Calculated properties

With r2SCAN, we obtain for Tb4Ba3O9 (space group R32, #155) a density ρ of 7.15 g cm⁻³ and a signed distance to the hull of all other phases (positive above) of 26 meV/atom.
Calculations on Sn4In3Pt3 (space group Im-3m, #229) with r2SCAN yield a density ρ of 10.68 g cm⁻³, a signed distance to the hull of all other phases (positive above) of 100 meV/atom, a cohesive energy (E_coh) of 4.13 eV per atom and a DOS at E_F of 0.30 per eV per atom.
With r2SCAN, we obtain for Li3Cu(SO4)2·2H2O (space group P1, #1) a density ρ of 2.49 g cm⁻³, a signed distance to the hull of all other phases (positive above) of 32 meV/atom and a cohesive energy (E_coh) of 4.16 eV per atom.
With r²SCAN+rVV10, we obtain for Pd8GeS (space group P-4, #81) a density ρ of 10.64 g cm⁻³, a signed distance to the hull of all other phases (positive above) of 40 meV/atom, a cohesive energy (E_coh) of 4.53 eV per atom and a DOS at E_F of 0.50 per eV per atom.
Calculations on Mo6AlMg2BiO24 (space group Pc, #7) with r2SCAN yield a density ρ of 3.69 g cm⁻³, a signed distance to the hull of all other phases (positive above) of 41 meV/atom and a cohesive energy (E_coh) of 5.45 eV per atom.
With r²SCAN+rVV10, we obtain for SnGe2S5 (space group P41212, #92) a density ρ of 3.57 g cm⁻³, a signed distance to the hull of all other phases (positive above) of 25 meV/atom and a cohesive energy (E_coh) of 3.78 eV per atom.
With r²SCAN+rVV10, we obtain for Ga5Ba3KSe10Cl2 (space group P1, #1) a density ρ of 4.75 g cm⁻³, a signed distance to the hull of all other phases (positive above) of 0 meV/atom and a cohesive energy (E_coh) of 3.98 eV per atom.
Calculations on Ra2PoO4 (space group I4/mmm, #139) with r2SCAN yield a density ρ of 8.75 g cm⁻³, a signed distance to the hull of all other phases (positive above) of -7 meV/atom and a cohesive energy (E_coh) of 4.46 eV per atom.